Q: What does r2SCAN+rVV10 give for a free-standing rutile (P42/mnm) TiO2(100) slab with 6 cation layers (2×2 cell, with 3 × (O replaced by NH) on each face per 54 Å² cell) (remark: not checked against measurements; sensitive to the arrangement of H)?
A: The mean bond length of O bound to 3 cations (at the face with the higher vacuum level) is 1.97 Å and the mean Bader charge of O bound to 3 cations (at the face with the higher vacuum level) is -1.22 e.

Task: estimate the r2SCAN+rVV10 result for a free-standing (101) film of 5 cation layers cut from tetragonal (P42/nmc) HfO2 (indexed on a 3.6 × 3.6 × 5.2 Å cell, with 6 H2O taken up on each face per 45 Å² cell) (remark: not checked against measurements).
Answer: mean bond length of O bound to 3 cations (at the surface) 2.08 Å, mean Bader charge of O bound to 3 cations (at the surface) -1.29 e, mean bond length of O bound to 4 cations (at the surface) 2.23 Å, mean Bader charge of O bound to 4 cations (at the surface) -1.33 e, mean bond length of OH bound to 1 cation (at the surface) 2.11 Å and mean Bader charge of OH bound to 1 cation (at the surface) -0.69 e

Task: estimate the r2SCAN+rVV10 result for a free-standing (011) film of 8 cation layers cut from polar orthorhombic (Pca21) Hf0.5Zr0.5O2 (polar axis c, Hf and Zr in alternate planes, with 1 H2O taken up on each face and 1 × (H⁺ taken off on the positive face and H⁺ added on the negative face) per 37 Å² cell) (remark: not checked against measurements).
Answer: mean bond length of O bound to 3 cations (at the polarization's negative face) 2.10 Å, mean Bader charge of O bound to 3 cations (at the polarization's negative face) -1.31 e, mean bond length of OH bound to 1 cation (at the polarization's negative face) 2.04 Å, mean Bader charge of OH bound to 1 cation (at the polarization's negative face) -0.66 e, mean bond length of OH bound to 2 cations (at the polarization's negative face) 2.22 Å and mean Bader charge of OH bound to 2 cations (at the polarization's negative face) -0.70 e

Q: What does r2SCAN+rVV10 give for a freestanding corundum-type Al2O3 (α phase, R-3c) nanosheet with (11-20) faces and a thickness of 6 cation layers (indexed on a 4.8 × 4.8 × 13.0 Å cell, with 1 × (O added as a peroxide) on each face per 36 Å² cell) (remark: not checked against measurements)?
A: The mean bond length of O bound to 3 cations (at the surface) is 1.85 Å, the mean Bader charge of O bound to 3 cations (at the surface) is -1.64 e, the mean bond length of O bound to 4 cations (at the surface) is 1.96 Å, the mean Bader charge of O bound to 4 cations (at the surface) is -1.68 e, the mean bond length of peroxide O bound to 1 cation (at the surface) is 1.85 Å and the mean Bader charge of peroxide O bound to 1 cation (at the surface) is -0.73 e.

Q: What does r2SCAN+rVV10 give for an unsupported 8-cation-layer (011) slab cleaved from ferroelectric o-ZrO2 (Pca21) (polar axis c, with 3 H2O taken up on each face and 1 × (H⁺ taken off on the positive face and H⁺ added on the negative face) per 38 Å² cell) (remark: not checked against measurements)?
A: The mean bond length of O bound to 3 cations (at the polarization's positive face) is 2.12 Å, the mean Bader charge of O bound to 3 cations (at the polarization's positive face) is -1.31 e, the mean bond length of OH bound to 1 cation (at the polarization's positive face) is 2.08 Å, the mean Bader charge of OH bound to 1 cation (at the polarization's positive face) is -0.69 e, the mean bond length of OH bound to 2 cations (at the polarization's positive face) is 2.18 Å and the mean Bader charge of OH bound to 2 cations (at the polarization's positive face) is -0.71 e.

Task: estimate the r2SCAN+rVV10 result for a free-standing (0001) film of 4 cation layers cut from hexagonal (P-3m1) La2O3 (indexed on a 3.9 × 3.9 × 6.1 Å cell, 2×2 cell, with 3 H2O taken up on each face per 53 Å² cell) (remark: not checked against measurements; the film left that phase as it relaxed, and what it became depends on the search; the phase may yet survive in DFT).
Answer: mean bond length of O bound to 3 cations (at the surface) 2.33 Å, mean Bader charge of O bound to 3 cations (at the surface) -1.34 e, mean bond length of O bound to 4 cations (at the surface) 2.47 Å, mean Bader charge of O bound to 4 cations (at the surface) -1.36 e, mean bond length of OH bound to 3 cations (at the surface) 2.65 Å and mean Bader charge of OH bound to 3 cations (at the surface) -0.79 e

Task: estimate the r2SCAN+rVV10 result for a free-standing (11-20) film of 10 cation layers cut from wurtzite (P63mc) ZnO (with 2 H2O taken up on each face per 29 Å² cell) (remark: not checked against measurements; sensitive to the arrangement of H).
Answer: mean bond length of O bound to 3 cations (at the face with the higher vacuum level) 1.93 Å, mean Bader charge of O bound to 3 cations (at the face with the higher vacuum level) -1.27 e, mean bond length of OH bound to 1 cation (at the face with the higher vacuum level) 1.95 Å, mean Bader charge of OH bound to 1 cation (at the face with the higher vacuum level) -0.67 e, mean bond length of OH bound to 3 cations (at the face with the higher vacuum level) 2.04 Å and mean Bader charge of OH bound to 3 cations (at the face with the higher vacuum level) -0.66 e

Q: What does r2SCAN+rVV10 give for a free-standing rutile (P42/mnm) GeO2(110) slab with 4 cation layers (2×1 cell, with 2 × (O replaced by NH) on each face per 36 Å² cell) (remark: not checked against measurements)?
A: The mean bond length of O bound to 3 cations (at the surface) is 1.92 Å and the mean Bader charge of O bound to 3 cations (at the surface) is -1.29 e.